First-principles data

DFT-HSE06 run on orthorhombic yttrium nickel germanide YNiGe (Pnma), Y-site Ta, 1 of 8 replaced finished: substitution energy E_sub = 1.7 eV